DFT results

Calculations on SrNbSbO₆ (No. 149) with PET-OMat-S+D3(BJ) (machine-learned potential) yield a θ_D from the mean sound velocity of 387.0 K.
Calculations on Pd2Cu2Zn (I4/mmm) with DFT (r2SCAN) yield a density of states within about 0.2 eV of the Fermi energy of 0.237 states/eV per atom.
With DFT (r2SCAN), we obtain for MgZn₅S₃Se₃ (No. 156) ((0001) in-plane biaxial strain of +2.4%) a lowest ω_opt(Γ) (< 0 if imaginary) of 34.15 cm⁻¹, an average high-frequency dielectric constant of 5.524, a polarization-averaged long-wavelength refractive index of 2.350 and a birefringence n_∥ − n_⊥ relative to the optic axis of -0.042.
Calculations on LaGaOTe2 (Pca21) with r2SCAN+D3(BJ)-ATM (remark: doubtful: it includes the strain energy of another functional's geometry) yield an E_f of -1.79 eV atom⁻¹.
Calculations on PtAgBi₂ (No. 164) with hybrid DFT (HSE06) yield a cell volume per atom of 24.5 Å³/atom.
With DFT (r2SCAN), we obtain for AlNbO₄ (No. 30) a cell volume per atom of 10.1 Å³/atom.
Calculations on rocksalt LaSe (No. 225) with SCAN yield a computed band gap of 0.00 eV. When it is measured, the band gap is 0 eV (NaCl type, a metal, no gap).
With PET-OMAD-S (machine-learned potential), we obtain for Au₃VTe₄ (No. 215) a G_VRH of 14.48 GPa, a VRH Young's modulus of 36.21 GPa, an elastic stiffness constant C11 of 42.30 GPa, an elastic stiffness constant C12 of 15.12 GPa, an elastic stiffness constant C44 of 15.10 GPa and a Poisson's ratio (Hill) of 0.250.